DFT results

CrCoAl5 (space group P4/mmm), neutral Co vacancy, 28-atom cell
functional: DFT-PBEsol
density of states within about 0.4 eV of the Fermi level: 0.473 states/eV per atom
spin polarisation near the Fermi level: 9.30 %
net spin moment of the cell: 10.1 μB
largest spin moment on one atom: 2.511 μB

hexagonal TiCoSi (titanium cobalt silicide) (space group P-62m), magnesium at the cobalt position, substituted fraction x = 1/9
functional: DFT (LDA)
density of states within about 0.4 eV of the Fermi level: 0.740 states/eV per atom

monoclinic LaO2 (lanthanum oxide) (space group C2/m), (010) face, 4.1 Å thick film
functional: DFT (r2SCAN)
surface energy: 0.96 J/m²

Zr5SnSb2 (space group C2/c), Zn substituting for Sn, 1 in 4
functional: DFT (r2SCAN)
density of states within about 0.4 eV of the Fermi level: 0.687 states/eV per atom

tetragonal YbCr2Si2 (ytterbium chromium silicide) (space group I4/mmm)
functional: PBEsol+SOC
remark: 4f moments left out
density of states within about 0.2 eV of the Fermi level: 0.903 states/eV per atom
largest spin moment on one atom: 0.212 μB
largest orbital moment on one atom, in size: 0.006 μB

hexagonal SrMgZn intermetallic (space group P-6m2), (11-20) face, 4.8 Å thick film
functional: r²SCAN-L
work function: 3.00 eV

tetragonal Zr3Se2 (zirconium selenide) (space group I4/mmm)
functional: DFT-PBEsol
density of states within about 0.4 eV of the Fermi level: 0.586 states/eV per atom

Zr3Se2Te4 (space group P-3m1), As substituting for Se, 1 in 8
functional: r²SCAN+D3(BJ)
density of states within about 0.4 eV of the Fermi level: 0.224 states/eV per atom

LaBiO2Se (space group P21/m), (010) surface, 8.1 Å film
functional: DFT-PBEsol
ionization potential: 4.35 eV

orthorhombic YZr5In6 intermetallic (space group Immm)
functional: SevenNet-l3i5 (machine-learned potential)
bulk modulus: 93 GPa

orthorhombic Ga2AlCo3Mn3Ta3 (space group Imm2)
functional: MACE-MPA-0 (machine-learned potential)
shear modulus (Hill average): 92.27 GPa
Young's modulus (Hill average): 241.2 GPa
highest zone-centre vibration of the computed cell: 339.6 cm⁻¹
energy of mixing from TaMnCoGa and TaMnCoAl in the F-43m structure: 1.455 meV/atom
Poisson's ratio (Hill average): 0.307
longitudinal speed of sound in a polycrystal: 5.494 km/s

monoclinic Sc4IrBi2 intermetallic (space group C2/c), copper at the iridium position, substituted fraction x = 1/4
functional: DFT-PBEsol
density of states within about 0.4 eV of the Fermi level: 0.728 states/eV per atom

tetragonal K4GaBr5 (potassium gallium bromide) (space group I4), neutral bromine-site vacancy (5-fold site), 30-atom simulation cell
functional: DFT (r2SCAN)
calculated widest gap near the Fermi level: 2.577 eV
calculated gap between filled and empty levels: 1.071 eV

monoclinic AlIn7P4As4 (space group Pm), neutral indium-site vacancy (site 7 of 7), pure-element reservoirs, 32-atom supercell
functional: DFT (LDA)
remark: doubtful: it includes the strain energy of another functional's geometry
defect formation energy: 3.94 eV

hexagonal YNi2Ge (yttrium nickel germanide) (space group P63/mmc)
functional: MACE-MPA-0 (machine-learned potential)
volume: 16.6 Å³ per atom

tetragonal Ga7NAs6 (space group I-4m2), aluminum at the gallium position (site 2 of 4), substituted fraction x = 1/14
functional: DFT (r2SCAN)
lattice constant a: 3.904 Å
lattice constant c: 38.25 Å
mean distance from the doped site to its 4 nearest neighbours: 2.429 Å
change in volume per atom: 0.044 %

monoclinic SnCdSiO5 (space group C2/c), neutral silicon-on-tin antisite, pure-element reservoirs, 48-atom supercell
functional: DFT (r2SCAN)
defect formation energy: -2.25 eV

Ca3PdGa3Ge2 (space group P31m), neutral Ge-on-Pd antisite, 54-atom cell
functional: DFT (r2SCAN)
density of states within about 0.4 eV of the Fermi level: 0.240 states/eV per atom

cubic HfPdAgAl intermetallic (space group F-43m), tin at the aluminum position, substituted fraction x = 1/8
functional: hybrid DFT (HSE06)
density of states within about 0.4 eV of the Fermi level: 0.280 states/eV per atom

Ti2SnN (titanium tin nitride), film, in (11-20) orientation,, around 8 Å in thickness, indices relative to the ordered structure's axes
functional: DFT (r2SCAN)
work function: 3.65 eV

rhombohedral Pt2CuZn intermetallic (space group R-3m)
functional: r²SCAN+SOC
remark: doubtful: it includes the strain energy of another functional's geometry
energy of formation: -0.29 eV per atom

Cd3S2Te (space group Fdd2), Se substituting for S (site 3 of 3), 1 in 8
functional: r²SCAN+D3(BJ)
remark: doubtful: it includes the strain energy of another functional's geometry
substitution energy: 0.21 eV

Sc3Zr2Co2 intermetallic, film, in (001) orientation,, ca. 15 Å thick, in the ordered crystal's own setting, outermost Sc sites occupied by Lu
functional: MS-PBEl
work function: 2.54 eV

monoclinic Ba3Ga4Si2 (barium gallium silicide) (space group C2/m)
functional: DFT (r2SCAN)
shortest distance between two atoms: 2.473 Å